DFT results

Crystal, Theory, Remark, Minimum energy thermochemically required for the reaction at 0 K [eV]
the gas-phase dissociative ionization e⁻ + YI3 → YI2⁺ + I + 2 e⁻, ωB97M-V//ωB97X-D3(BJ), not checked against measurements, 10.32